Simulation summary

| formula | space group | case | functional | remark | result | measured |
|---|---|---|---|---|---|---|
| BaLi2SiO4 | P63cm | - | DFT-r2SCAN | - | magnetic moment per atom 0.00 μB/atom | - |
| InSe | C2/m | - | G0W0 with spin-orbit coupling | - | computed electronic band gap 2.30 eV | InSe (phase not stated): band gap = 1.27 eV (single crystal, n-type, long-wavelength photoresponse cut-off, photocurrent spectrum cut-off) |
| MoTaLaNaO6 | P21 | - | DFT-r2SCAN | - | D_calc 7.02 g cm⁻³; energy relative to competing phases 43 meV/atom; E_coh 6.42 eV atom⁻¹ | - |
| AlGaNi3 | C2/m | - | DFT-r2SCAN | - | modulus of rigidity 66 GPa; E 177 GPa | - |
| PmTaBr8 | P-1 | - | r²SCAN+rVV10 | - | E_f -1.47 eV atom⁻¹ | - |
| Os2Fe2LaSr2KO12 | P4/mmm | - | r²SCAN+U | - | cell volume per atom 12.1 Å³ per atom | - |
| Co3H | P63/mmc | (0001) surface | DFT-r2SCAN | - | γ_surf 1.37 J/m^2 | - |
| Mn4ThC4 | I4/m | - | DFT-r2SCAN | - | modulus of rigidity 104 GPa; E 259 GPa | - |
| Sn5Fe3La2 | C2/m | - | DFT-r2SCAN | - | cell volume per atom 22.8 Å³ per atom | - |
| NbLi3O4 | I-43m | - | DFT-r2SCAN | - | D_calc 3.99 g cm⁻³; energy relative to competing phases -35 meV/atom; E_coh 5.44 eV atom⁻¹ | - |
| ScTi4Mn2 | R-3m | (11-26) surface | DFT-r2SCAN | perhaps lowered by a distortion | γ_surf 1.81 J/m^2 | - |
| Al5In3As8 | Pm | - | HSE06, with r²SCAN's spin-orbit correction | - | computed absorber band gap in the cell 1.72 eV | - |